Crystal & Space group & System & Functional & Remark & Result \\
\hline
monoclinic GaInO₄Zn & P2/m, monoclinic & pair made of Sn at the Ga position and a vacant Zn site, Ga and Zn ordered in rows, charge 0, spin 1/2, about C1 symmetry, nucleus: In with 6 O at 2.13 to 2.22 Å, 2.22 Å from the atom with the most spin, the higher in isotropic coupling's size of 2 such & DD-PBE0 on HSE06 geometries & this charge is never the stable one; the isotropic part lacks core polarization & isotropic ¹¹⁵In hyperfine coupling a -177 MHz; axial ¹¹⁵In hyperfine coupling b (A∥ = a + 2b) 1.64 MHz \\
hydrogen-terminated Si₀.₅Ge₀.₅(100) (2×1 reconstruction, one hydrogen atom at each end of every dimer) & - & band of the Si-H stretch of SiH bonded to two Ge and Si (one mode per cell) at the reacting site before the step Si-H* + MoO2Cl2 → Si-MoO2Cl* + HCl, 1.2 nm² cell & DFT (PBEsol) & not checked against measurements; one random arrangement of the alloy; rough, from few k-points & infrared intensity (per cell, summed over both in-plane directions) 20 km/mol \\
amorphous In-Ga-Zn oxide (In:Ga:Zn = 1:3:2) & - & In atom (neighbours O at 2.12, 2.19, 2.26 and 2.39 Å; H at 2.16 Å; nearest metal Ga at 2.95 Å; 2.16 Å from the defect) with the most spin in its sphere at an O vacancy holding one H (charge 0; as H on metal; the missing O was bonded to 1 In, 1 Ga and 1 Zn; nearest metals Zn at 1.9 Å, In at 2.2 Å, Ga at 2.9 Å, Zn at 3.3 Å and Zn at 3.7 Å) & LAK on r2SCAN geometries & a learned potential made the glass; this form is never the stable one in HSE06 & net s spin on the atom (in its PAW sphere) 0.094 electrons; net p spin on the atom (in its PAW sphere) 0.072 electrons; net d spin on the atom (in its PAW sphere) 0.005 electrons \\
single Cu adatom at an A-type step on Cu(111) with 50% Bi in the edge row, at every other site & - & - & r2SCAN+rVV10 & this method missed its lab check on metal adatoms; the added element's arrangement is assumed; one such structure, met by chance & adsorption energy from the free atom, once it has entered or rearranged the surface -4.051 eV \\
the gas-phase dissociative ionization e⁻ + ZnCl(hfac) → ZnCl⁺ + hfac + 2 e⁻ & - & hfac: hexafluoroacetylacetonato & PBE0-D3(BJ)//ωB97X-D3(BJ) & not checked against measurements & thermochemical threshold energy at 0 K 13.14 eV \\
α-cristobalite SiO2(101) with 4.9 single silanols per nm² & - & C atom (in C4H12N2Si; bonded to 3 H and N; one of 4 alike) of the adsorbed product of the step O-SiH(NMe2)2* + H → O-Si(NMe2)2* + H2 (earlier: SiH(NMe2)3 binds at O-H and loses NMe2 as HNMe2), coverage 0.61 per nm² & r2SCAN ΔSCF on r2SCAN+rVV10 geometries & not checked against measurements; the product may have lower forms & core-level C 1s binding-energy shift (relative to C bonded to 3 H and N in gaseous SiH(NMe2)3) 0.00 eV; initial-state part of the C 1s shift (relative to C bonded to 3 H and N in gaseous SiH(NMe2)3) 0.68 eV; final-state (screening) part of the C 1s shift (relative to C bonded to 3 H and N in gaseous SiH(NMe2)3) -0.68 eV \\
clean ruthenium (0001) surface & - & reaction Hf(NMe2)4 → C8H23HfN4* + H* (by C-H scission; Hf(NMe2)4 = tetrakis(dimethylamido)hafnium) at a full inhibitor layer of acetic acid (bound by AcOH → C2H3O2* + ½ H2; 7.6 per nm²), 1.57 nm² cell & r2SCAN+rVV10 & the inhibitors move aside, over an unknown barrier & Bader charge of the reacting Ru atom at the transition state 0.07 e; Bader charge of the reacting C atom at the transition state 0.55 e; Bader charge of the reacting H atom at the transition state -0.14 e \\
SiO₂/Si₀.₇₅Ge₀.₂₅(001) system with the in-plane lattice parameter fixed to that of Si & - & O atom (bonded to 2 Si at 1.61 Å with an angle of 149°; 3.2 Å from the defect's centre; 0.8 Å into the amorphous SiO2 from the interface) at a Si dangling bond (backed by two Si and one Ge, a model of the Pb1 centre) (charge 0; spin moment 1 μB; 1.0 Å into the Si0.75Ge0.25 from the interface) in a stack & HSE06 ΔSCF & atoms' shifts narrowly missed their lab check; one small model of the interface; the alloy is an ordered stand-in; the mean of any spin-split line & core-level O 1s binding-energy shift (relative to the same atom without the defect) -0.04 eV \\
amorphous InGaZnO_x (In/Ga/Zn molar ratio 4/1/1) & - & O atom (bonded to 3 In and 1 Ga; 3.23 Å from the defect) at an O vacancy (charge 0; the missing O was bonded to 3 In and 1 Zn; nearest metals In at 1.9 Å, In at 2.0 Å, In at 2.4 Å, Zn at 2.7 Å and Ga at 3.6 Å) & r2SCAN meta-GGA & not checked against measurements; a learned potential made the glass; it may ionize in a larger cell; with the core hole its sign may differ & initial-state O 1s binding-energy shift (relative to its element's mean in the defect-free film) 0.28 eV; initial-state O 1s binding-energy shift (relative to the same atom without the defect) -0.02 eV \\
an O vacancy with added 2 H near the interface of amorphous HfO2 on amorphous InGa3Zn2O8 & - & 6.3 Å into the amorphous InGa3Zn2O8 from interface 1 & HSE06 hybrid DFT & one site in one model; the passivant doesn't stay bonded at the defect; the defect moves or rebonds away from this site & net spin moment (charge state +4) 0.00 μB \\
bare (1̄11) surface of monoclinic ZrO₂ & - & C atom (bonded to O and 2 C, and to O of the surface) of intact adsorbed hexafluoroacetylacetone (enol), coverage 0.75 per nm² & HSE06 ΔSCF on r2SCAN+rVV10 geometries & its lab check passed, but had no case like this; at best metastable, as a reacted form is lower & core-level C 1s binding energy (from the vacuum level of the adsorbate-free surface, calibrated to one measured line) 293.97 eV \\
reaction Mo((CH3)3CN)2(N(CH3)2)(NH)* → Mo((CH3)3CN)2(HN(CH3)2)N* on Mo/N-terminated β-Mo2N(001) & - & - & harmonic transition-state theory on optB88-vdW//rev-vdW-DF2 & the same calculation in rev-vdW-DF2 missed its lab check on barriers; the program warned about an electronic state; a much lower path may exist & log10 of the forward rate constant in s⁻¹ (200 °C) -8.2; log10 of the forward rate constant in s⁻¹ (300 °C) -4.4; log10 of the forward rate constant in s⁻¹ (400 °C) -1.7; log10 of the backward rate constant in s⁻¹ (300 °C) 7.0 \\
the reaction HI* + Br* → HBr* + I* on Mo(110) & - & - & rev-vdW-DF2 & not checked against measurements & reaction energy (each species adsorbed separately) 0.11 eV \\
an extra Na atom in organosilicate glass (SiCOH) with one methyl group to three Si & - & Fermi level at mid-gap & DD-PBE0 on r2SCAN geometries & not checked against measurements; the glass is a bond-switching model & most stable charge state 1 e \\
SiH₃CH₂CHCH₂(a) → SiH₂CH₂CHCH₂(a) + H(a) on NiSi(111)-Ni/Si & - & - & optB88-vdW//rev-vdW-DF2 & the same calculation in rev-vdW-DF2 missed its lab check & activation barrier from the adsorbed reactant 0.32 eV; energy of the transition state relative to the gas-phase reactant -1.44 eV \\
β-Si3N4 & P63/m & O on N's site, on the 2c site with 3 Si neighbours at a mean 1.73 Å, with the pure elements as reservoirs & HSE06 hybrid DFT & not checked against measurements & formation energy with Fermi level in mid gap -0.91 eV; most stable charge with Fermi level in mid gap 1 e; formation energy with Fermi level at valence band top (charge +1) -3.79 eV; formation energy with Fermi level at valence band top (charge -1) 4.09 eV \\
otherwise H-passivated Si(001)-2×1 surface with rebonded SB steps & - & reaction Si(SiH3)4(g) → Si(SiH3)3* + SiH3* (dissociative adsorption) at two neighbouring rebonded atoms at a step's foot (bare Si and bare Si), 4.73 nm² cell & r2SCAN+rVV10 & - & length of the new Si-Si bond in the product (shorter of two) 2.33 Å; length of the new Si-Si bond in the product (longer of two) 2.37 Å \\
SiF2 adsorbed on amorphous HfO2 with 6.7 OH per nm² & - & coverage 0.84 per nm², intact & HSE06-D3//r2SCAN+rVV10 & not checked against measurements; one small patch, and a learned potential made the glass & adsorption energy (negative if bound) -1.32 eV \\
c-BN & - & pair made of a vacant B site and the H interstitial, in its lowest form at each charge & HSE06 hybrid DFT & it may have changed its form; not checked against measurements & transition level above the valence band top at -2% biaxial strain in the (001) plane in the most favourable orientation (0/-1) 1.711 eV \\
gaseous BCl3(thf) & - & name: trichloro(tetrahydrofuran)boron & ωB97M-V without VV10//ωB97X-D3(BJ) & - & dipole moment 7.17 D \\
tungsten-doped R3m InGaZnO₄ with a dopant concentration of 1.4×10²¹ cm⁻³ (11.1% of the zinc sites) & - & crystal with Ga and Zn in separate layers, periodic array of neutral dopants, at the undoped r2SCAN lattice, site symmetry m, no spin-orbit coupling & TASK on r2SCAN geometries & not checked against measurements & mean energy of the lowest majority-spin W d level in the conduction band (above the valence band edge) 4.91 eV; bottom of the lowest majority-spin W d level in the conduction band (above the valence band edge) 4.82 eV; top of the lowest majority-spin W d level in the conduction band (above the valence band edge) 5.00 eV; filling of the lowest majority-spin W d level in the conduction band 0.0 %; share on W of the lowest majority-spin W d level in the conduction band 61 % \\
sublimation Ga2(C7H17N2)2Cl2H2(s) → Ga2(C7H17N2)2Cl2H2(g) (C7H17N2 has SMILES CN(C)CC(C)(C)C[NH-]) & - & molecular crystal, space group P21/c, 2 formula units per primitive cell & PBE0-D4//rev-vdW-DF2 & the same calculation in rev-vdW-DF2 missed its lab check on differences between like compounds & static sublimation energy (no vibrations) 135.7 kJ/mol; sublimation enthalpy at 298 K (estimated as the static energy minus 2RT) 130.7 kJ/mol; D4 dispersion part of the static sublimation energy 137.8 kJ/mol \\
CHCHCC(C)O* dissociation to CCHCC(C)O* + H* at the (211) surface of iridium & - & - & r2SCAN+rVV10//rev-vdW-DF2 & not checked against measurements & reaction energy (each species adsorbed separately) -0.16 eV \\
cubic CoSi & P2₁3, cubic & stoichiometric crystal & PBEsol + transition-state theory with r2SCAN vibrations & the same calculation in r2SCAN missed its lab check on diffusion in compounds; a lower path may exist & Arrhenius activation energy at 300 °C of the net-transport (not tracer) diffusivity of Co 4.28 eV; log10 of the net-transport (not tracer) diffusivity of Co in cm²/s at 100 °C -58.5; log10 of the net-transport (not tracer) diffusivity of Co in cm²/s at 300 °C -38.4; log10 of the net-transport (not tracer) diffusivity of Co in cm²/s at 400 °C -32.8 \\